DFT results

F4Pb2SeZn in Imm2, #44 by r²SCAN => shear modulus 22 GPa, Young's modulus 58 GPa